Calculated properties

Formula  Space group  Case  Functional  Remark  Result
amorphous Al2O3 on amorphous In3GaZn2O8  -  In atom (bonded to 3 O at 2.11 to 2.21 Å and 1 Ga at 2.71 Å; 1.6 Å from the defect's centre; 1.0 Å into the amorphous In3GaZn2O8 from the interface) at an O vacancy (charge 0; 0.1 Å into the amorphous In3GaZn2O8 from the interface) in a stack  HSE06 ΔSCF  atoms' shifts narrowly missed their lab check; one small model of the interface; not converged with the cell's size  ΔE_B(In 3d) relative to the same atom in the defect-free system -0.13 eV
bixbyite In₂O₃  Ia3̄  Ta_{In}, C2-symmetric In site, charge +2, no free-carrier scattering, 1e20 defects/cm³  PBEsol (partly with r2SCAN force constants) + T-matrix and Boltzmann transport  the same calculation in r2SCAN missed its lab check on dopants that give free carriers; the defect's scattering is probably a little low  lattice thermal conductivity reduction at room temperature 11 %; additional thermal resistivity at room temperature 9.3 m K/kW
gas-phase reaction Si(CH3)3(OC(CF3)(CHC(CF3)(O))) → Si(CH3)(OC(CF3)(CHC(CF3)(O))) + C2H6  -  -  RPBE//PBE0-D3(BJ)  not checked against measurements; a ground state's spin is unsure  Δ_rH(298 K) 138.4 kJ/mol
HfO₂ with the monoclinic P21/c structure, Sr acceptors on 3.12% of the cation sublattice, O-site vacancies (1.56%) providing charge compensation  -  clamped to the polar phase's (111) plane at +3% biaxial strain, in its own lowest orientation, one quasi-random Hf31SrO63 cell  r2SCAN+rVV10  not checked against measurements  ΔE relative to the polar Pca2_1 film -43.4 meV per formula unit
gaseous imidazole  -  C atom (bonded to H, C and N; the lower in binding energy of 2 such), isolated molecule  HSE06 ΔSCF on r2SCAN+rVV10 geometries  -  C 1s CEBE (vs. vacuum, calibrated to one measured line) 290.89 eV; C 1s core-level shift with respect to C bound to 4 H atoms in gaseous CH₄ 0.05 eV
gas-phase ion-pair formation e⁻ + SiCl2(NEtMe) → SiCl(NEtMe)⁺ + Cl⁻ + e⁻  -  -  B2GP-PLYP-D3(BJ)//ωB97X-D3(BJ)  not checked against measurements  thermochemical threshold at 0 K 7.49 eV
bare Co(0001)  -  reaction MoCl5 → MoCl4* + Cl* (dissociative adsorption), 0.84 nm² cell  r2SCAN+rVV10  the saddle covers only a later part of the step; the saddle may be that of another motion  transition-state Bader charge of the reacting Co atom 0.14 e; transition-state Bader charge of the reacting Mo atom 1.35 e; transition-state Bader charge of the reacting Cl atom -0.56 e
gaseous Sn(vinyl)4  -  name: tetravinyltin  ωB97M-V without VV10//ωB97X-D3(BJ)  -  net dipole moment 0.07 D
gas-phase reaction MoOF4 + SiH3OSiOSiH3 → MoO(SiF(OSiH3)2)F3  -  second reactant: a molecular model of a twofold Si, which is a silylene; surface modeled: silica  PW6B95-D3(BJ)//ωB97X-D3(BJ)  not checked against measurements  Δ_rH(298 K) -206.8 kJ/mol
β-Si₃N₄  -  Fe_{Si}, charge 0, spin 2, about Cs symmetry, nucleus: N with 2 Si at 1.73 Å and 1 Fe at 1.83 Å, 1.83 Å from the atom with the most spin  r2SCAN on HSE06 geometries  the ground state is unsure; in a test radical the isotropic part was over 25% off the all-electron value  isotropic ¹⁴N hfcc 5.16 MHz; ¹⁴N dipolar HFCC A_dip (A∥ = A_iso + 2A_dip) 1.90 MHz
w-ZnO:Be with Be at 16.7% of cation sites  -  stress-free, one quasi-random Zn40Be8O48 cell, single domain  PBEsol  not checked against measurements  piezoelectric stress coefficient e33 1.13 C/m²; piezoelectric stress coefficient e31 -0.60 C/m²; piezoelectric stress coefficient e15 -0.45 C/m²; piezoelectric stress constant e31,f of a clamped thin film -1.12 C/m²
noncentrosymmetric orthorhombic Pca2₁ polymorph of ZrO₂  -  (101) film at -2% biaxial strain, single domain, axis 1 the long one and 3 along the polarization as counted from fluorite  r2SCAN+rVV10  not checked against measurements  d33,f (clamped film, out-of-plane) -6.07 pm/V
Nb₂N  P3̄1m  dissolved Cu, rich limits set by the pure elements or spontaneous vacancies, ignoring other compounds  RPBE on r2SCAN geometries  not checked against measurements  Q_int (equilibrium, Nb-rich, from the most stable site) 2.99 eV; Q_int (equilibrium, N-rich, from the most stable site) 4.21 eV
methyl-functionalized amorphous SiO₂ (model of SiOCH) with 2.8 Si-CH₃/nm² and 1.4 OH/nm²  -  isopropoxodimethylaluminium adsorbed, 1.45 nm² cell  transition-state theory on r2SCAN+rVV10  not checked against measurements; one patch of a glass that a learned potential made; the slab may have a lower form  E_a(molecular desorption, 250 °C) in the Arrhenius rate law 1.31 eV; log10 of the attempt frequency for molecular desorption in s⁻¹ at 250 °C 22.0; log10 of the first-order rate constant for molecular desorption in s⁻¹ at 150 °C 6.4; log10 of the first-order rate constant for molecular desorption in s⁻¹ at 250 °C 9.4; log10 of the first-order rate constant for molecular desorption in s⁻¹ at 350 °C 11.4; log10 of the first-order rate constant for molecular desorption in s⁻¹ at 450 °C 12.9
the gas-phase dissociation GeMeCl3 → GeCl3 + CH3  -  -  B2GP-PLYP-D3(BJ)//ωB97X-D3(BJ)  not checked against measurements  bond dissociation energy at 0 K 3.33 eV
Ru(CH₂CHCHCH₂)(ads) → Ru(CH₂CHCCH₂)(ads) + H(ads) on the Ru(101̄5) surface  -  -  optB88-vdW//rev-vdW-DF2  the same calculation in rev-vdW-DF2 missed its lab check  activation energy (E_a) relative to the adsorbed reactant state 1.03 eV
amorphous In-Zn oxide (In:Zn = 1:3)  -  O atom (bonded to 2 In and 2 Zn at 2.01 to 2.14 Å), defect-free, quenched sample 2  r2SCAN with semicore states  such values missed their lab check; a learned potential made the glass  C_Q(¹⁷O) -2.21 MHz
the reaction Ir(MeCp)(chd)* → Ir(cyclo[C(CH2)CHCHCHCH])(chd)* + H* on Ir(111) precovered with 5.0 O per nm²  -  1.61 nm² cell, chd: 1,3-cyclohexadiene  harmonic transition-state theory on RPBE//rev-vdW-DF2  any barrier to entering the layer is left out; may be too fast, as any rise to the separated fragments isn't counted  log10 of the reactive sticking coefficient at 300 °C, neglecting site blocking by the layer -15.6
4H-SiC  -  Siᵢ, in its lowest form at each charge  DD-r2SCAN  not checked against measurements  minimum eigenvalue of the elastic dipole tensor P(q = -2), electron chemical potential at the VBM (positive for a defect that expands the host) 17.5 eV; median eigenvalue of P_ij for q = -2 and E_F = E_v (positive = lattice expansion) 28.6 eV; largest eigenvalue of the defect force-dipole tensor at charge -2, with the Fermi level at the valence band edge (positive when the defect expands the lattice) 47.7 eV
tetragonal PbTiO₃  P4mm  Co_{Pb}  r2SCAN with HSE06 band edges  less sure for a partly filled d or f shell; the host's gap is unsure; this method missed its lab check  (+/0) CTL above the VBM 1.28 eV; donor ionization energy (+/0) 1.77 eV; acceptor ionization energy (0/-) 2.35 eV; (0/-) CTL below the CBM 0.70 eV
Sb substituting for Si at the (101) twin boundary in C54 TiSi2  -  most stable site, one solute atom per 0.80 nm², with a the shortest axis and c the longest  r2SCAN  -  distance between the antimony solute and its closest titanium neighbor 2.63 Å; distance between the antimony solute and its closest silicon neighbor 2.67 Å; Bader charge on the Sb solute atom -0.58 e; Voronoi volume of the Sb solute 15.2 Å3
added hydrogen atom in amorphous Ta₂N  -  in one cell, at the most stable site, with nearby atoms Ta 1.98, Ta 2.00, Ta 2.00 Å away, without zero-point energy  PBEsol on rescaled r2SCAN geometries  not checked against measurements; a learned potential made the glass  solution energy E_sol at the lowest-energy site (per atom, referenced to H₂ gas) -0.80 eV
W2N  I41/amd  -  r2SCAN  not checked against measurements; the lattice has imaginary phonons at 295 K in one or more functionals  area fraction of open FS sheets 33 %; fraction of the total Fermi surface area in closed electron pockets 63 %; relative Fermi surface area of closed hole-like pockets 4 %
amorphous gallium zinc oxide with an atomic Ga:Zn ratio of 1:1  -  Zn atom (neighbours O at 1.93, 1.97, 1.97 and 2.18 Å; nearest metal Ga at 2.92 Å; 3.25 Å from the defect) at an O vacancy (charge +1; the missing O was bonded to 2 Ga and 1 Zn; nearest metals Zn at 1.9 Å, Ga at 2.1 Å, Ga at 2.3 Å, Ga at 3.2 Å and Zn at 3.2 Å)  LAK on r2SCAN geometries  a learned potential made the glass; it may ionize in a larger cell; this form is never the stable one in HSE06  s-like net spin within the atom's PAW radius 0.005 electrons; p-projected spin density integrated over the atomic PAW sphere 0.003 electrons; l = 2 spin population in the atom's PAW augmentation sphere 0.004 electrons